DFT results

Compound	Space group	Method	Remark	ρ_calc [g/cm^3]	measured
Ag2MgSbSe4	I-4	r²SCAN+rVV10	-	5.08	-
YbNi5	P6/mmm	r2SCAN	-	9.83	density 9.65 g/cm³ (CaCu5 type, X-ray density from lattice constants)
Ag2PO4	Fddd	r2SCAN	-	5.75	-
Cs3CaCe3S8	R-3m	r²SCAN+rVV10	-	3.91	-
Y2Ag5F12	C2/m	r2SCAN	-	5.25	-
Y2Mg3Al2	Cmmm	r2SCAN	elastically unstable	3.03	-
Sr2CuAg3Sn4	P-4m2	r2SCAN	-	6.95	-
C12H10AgN3O5	C2	r²SCAN+rVV10	-	2.08	-